According to HSE06, FeV6Sb3O24 [R3] has a computed E_g^dir of 3.83 eV and a computed E_gap with SO coupling of 3.73 eV.
According to r2SCAN, LaMgNi₂Zn₂ [P3̄m1, #164] has an elastic constant C11 of 148 GPa, an elastic constant C12 of 75.3 GPa, an elastic constant C13 of 50.6 GPa, an elastic constant C33 of 124 GPa, an elastic constant C44 of 30.9 GPa and an elastic constant C14 of 7.3 GPa.
According to r2SCAN, HfNiRhSn [F4̄3m, #216] (remark: metallic, and in good metals electrons carry most of the heat) has a B/G of 4.76, a longitudinal wave velocity of 4.41 km/s, a shear-wave speed c_s of 1.79 km/s, an average sound velocity of 2.02 km/s, a T_D of 239 K and a minimum lattice contribution to the thermal conductivity of 0.70 W/m-K.
According to r2SCAN+rVV10, NaCa₂PuTe₄ [P2/m, #10] has an energy above the hull (EAH) of 26 meV/atom, an E_coh of 4.03 eV atom⁻¹, a mass per unit volume of 5.57 g/cc and a SOC-corrected formation energy of -1.603 eV atom⁻¹.
At the r2SCAN level, Ca₅YAg₆ [Cmmm, #65] shows a G-modulus of 18.9 GPa, a modulus of elasticity in tension of 49.7 GPa, a transverse contraction ratio of 0.31, a mass per unit volume of 5.24 g/cc, a bulk modulus of elasticity of 44.1 GPa and a universal anisotropy index A^U of 0.07.
At the r2SCAN level, the 99Ru Mössbauer spectrum of Hf₂RuIr [Cmcm, #63] shows a Ru Mössbauer isomer shift with respect to ruthenium metal of -0.14 mm/s, a Ru quadrupole coupling constant of 0.32 mm/s, an EFG tensor eigenvalue V_zz for Ru of 4.15 ×10²¹ V/m² and an asymmetry parameter η of the Ru EFG tensor of 0.48.
At the r2SCAN level, La2Rh3IrP4 [P-4m2] shows a G-modulus of 77.2 GPa, a modulus of elasticity in tension of 201 GPa, a transverse contraction ratio of 0.30, a mass per unit volume of 8.86 g/cc, a bulk modulus of elasticity of 166 GPa and a universal anisotropy index A^U of 0.16.
According to r2SCAN+rVV10 shifted to the HSE06 gap, UOBr₃ [P4₂/mnm, #136] has a long-wavelength limit of the optical refractive index n_∞ of 2.04, an optical permittivity ε_opt of 4.16, a RI at 589 nm of 2.14, an optical birefringence (λ → ∞) of 0.166, a double refraction for 589 nm light of 0.224 and a direct absorption onset at α = 1 μm⁻¹ of 3.12 eV.